BeBrCl [Ima2], +2% uniaxial strain along [001], other dimensions held
functional: r2SCAN+D3(BJ)
mean nearest-neighbor separation: 2.081 Å
shortest Cl–neighbor distance in the first coordination shell: 2.026 Å
first-shell Cl bond distance (max.): 2.026 Å

ordered Al0.5In0.5N [P4/mmm], fixed ScInN2 cell
functional: PBE
mean nearest-neighbor separation: 2.302 Å
mean distance between the aluminum site and the 6 closest atoms: 2.311 Å

Cu4CdZnSn2S8 [P-42m], +1% biaxial strain in the (001) plane, other dimensions held
functional: PBEsol
mean nearest-neighbor separation: 2.334 Å
shortest Sn–neighbor distance in the first coordination shell: 2.459 Å
first-shell Sn bond distance (max.): 2.460 Å

AgBGe [P63/mmc], on the lattice of AgBSi
functional: PBEsol
mean nearest-neighbor separation: 2.261 Å
mean distance between the germanium site and the 3 closest atoms: 1.978 Å

ordered Hg3P0.5As0.5 [P-6m2], fixed Ag6PAs cell
functional: PBE
mean nearest-neighbor separation: 2.642 Å
mean first-shell distance ⟨R⟩ for the Hg site: 2.914 Å

CrMoO6, ultrathin sheet, -1% in-plane biaxial strain
functional: r2SCAN
mean nearest-neighbor separation: 1.700 Å
z_max − z_min of the atomic positions: 6.146 Å
shortest Cr–neighbor distance in the first coordination shell: 1.578 Å
first-shell Cr bond distance (max.): 1.602 Å

ordered HgS0.5Te0.5 [P-4m2], +1.5% uniaxial deformation along [001], cell otherwise fixed
functional: PBEsol
mean nearest-neighbor separation: 2.656 Å
shortest Hg–neighbor distance in the first coordination shell: 2.608 Å
first-shell Hg bond distance (max.): 2.799 Å

In3Al2As5 [Cm], +1.5% biaxial strain in the (001) plane, other dimensions held
functional: r2SCAN
mean nearest-neighbor separation: 2.550 Å
shortest In–neighbor distance in the first coordination shell: 2.640 Å
first-shell In bond distance (max.): 2.676 Å

TaSiCSn [Pmm2], on the lattice of GeSiCSn
functional: PBE
mean nearest-neighbor separation: 2.132 Å
mean distance between the tantalum site and the 2 closest atoms: 2.516 Å

YPdBi [F-43m], fixed YNiBi cell
functional: PBEsol
mean nearest-neighbor separation: 2.769 Å
mean distance between the palladium site and the 8 closest atoms: 2.769 Å

ZrWO5 [I4mm], fixed TiWO5 cell
functional: PBE
mean nearest-neighbor separation: 1.820 Å
mean distance between the zirconium site and the 5 closest atoms: 1.948 Å

Si2N2O [Cmc2_1], (001) plane strained biaxially by -3%, remaining dimensions unchanged
functional: LDA
mean nearest-neighbor separation: 1.650 Å
shortest N–neighbor distance in the first coordination shell: 1.706 Å
first-shell N bond distance (max.): 1.709 Å

Hf2ZrNbO8 [Pmm2], (010) plane strained biaxially by +2.4%, remaining dimensions unchanged
functional: LDA
mean nearest-neighbor separation: 2.044 Å
shortest Hf–neighbor distance in the first coordination shell: 2.044 Å
first-shell Hf bond distance (max.): 2.407 Å

ordered Hf0.375Ti0.625N [Pmmm], +1.6% uniaxial deformation along [100], cell otherwise fixed
functional: PBE
mean nearest-neighbor separation: 2.157 Å
shortest Hf–neighbor distance in the first coordination shell: 2.158 Å
first-shell Hf bond distance (max.): 2.228 Å

Rb2CrF6 [Fm-3m], (001) plane strained biaxially by +3%, remaining dimensions unchanged
functional: PBEsol
mean nearest-neighbor separation: 2.104 Å
shortest Rb–neighbor distance in the first coordination shell: 3.059 Å
first-shell Rb bond distance (max.): 3.098 Å

MnVP2 [Pmn2_1], -3% uniaxial deformation along [100], cell otherwise fixed
functional: PBEsol
mean nearest-neighbor separation: 2.292 Å
shortest V–neighbor distance in the first coordination shell: 2.284 Å
first-shell V bond distance (max.): 2.369 Å

InGaAlP3 [Imm2], (001) plane strained biaxially by +3%, remaining dimensions unchanged
functional: PBEsol
mean nearest-neighbor separation: 2.447 Å
shortest Ga–neighbor distance in the first coordination shell: 2.424 Å
first-shell Ga bond distance (max.): 2.435 Å

ordered Cd0.5Zn0.5SiS3 [R3], [11-20]–[1-100] shear strain: +1.12%
functional: PBEsol
mean nearest-neighbor separation: 2.278 Å
shortest Cd–neighbor distance in the first coordination shell: 2.534 Å
first-shell Cd bond distance (max.): 2.537 Å

Cd3S2Se [C2]
functional: PBE+D3(BJ)
remark: doubtful
mean nearest-neighbor separation: 2.557 Å
unit-cell parameter a: 6.922 Å
unit-cell parameter b: 3.974 Å
lattice constant c: 9.605 Å
mean distance between the cadmium site and the 2 closest atoms: 2.575 Å

CaZn2N2 [P-3m1], fixed SrZn2N2 cell
functional: PBE
mean nearest-neighbor separation: 2.250 Å
mean distance between the calcium site and the 6 closest atoms: 2.641 Å

ordered ZnSe0.5Te0.5 [P3m1], [1-100]–[0001] shear strain: +4.5%
functional: PBEsol
mean nearest-neighbor separation: 2.489 Å
shortest Zn–neighbor distance in the first coordination shell: 2.443 Å
first-shell Zn bond distance (max.): 2.632 Å

SnPbGe2 [P-4m2], +1.5% uniaxial deformation along [100], cell otherwise fixed
functional: PBE
mean nearest-neighbor separation: 2.738 Å
shortest Sn–neighbor distance in the first coordination shell: 2.720 Å
first-shell Sn bond distance (max.): 2.731 Å

MoS2, ultrathin sheet
functional: PBEsol
mean nearest-neighbor separation: 2.391 Å
z_max − z_min of the atomic positions: 3.118 Å
unit-cell parameter a: 3.140 Å
mean distance between the sulfur site and the 3 closest atoms: 2.391 Å

VS2, ultrathin sheet, +1.5% in-plane uniaxial strain perpendicular to the shortest lattice vector
functional: LDA
mean nearest-neighbor separation: 2.310 Å
z_max − z_min of the atomic positions: 2.918 Å
shortest S–neighbor distance in the first coordination shell: 2.310 Å
first-shell S bond distance (max.): 2.320 Å
transverse in-plane strain ε_trans: -0.183 %